With r²SCAN+D4, we obtain for AlS in R3m, #160 a volume per atom of 21.9 Å³ per atom.

With r²SCANh, we obtain for Ga35AlN36 in P3m1 a volume per atom of 11.3 Å³ per atom.